DFT results

RPBE//r2SCAN+rVV10 predicts that the etch step (*O)3Si(OH) + HCl(g) + H2O(g) → (*O)3SiCl + H2O(g) + H2O(g) (HCl replacing OH, with H2O as the proton's relay) on α-cristobalite SiO2(101) with 4.9 single silanols per nm² (1.63 nm² cell) (remark: not checked against measurements) has a coadsorption energy of the two molecules before reaction (negative = bound) of -0.45 eV, a ΔE (separated reactants → separated products) of 0.13 eV, an energy of reaction from the isolated reactants to the adsorbed products, without desorption of 0.22 eV and an E_des,total (both gaseous products) of -0.09 eV.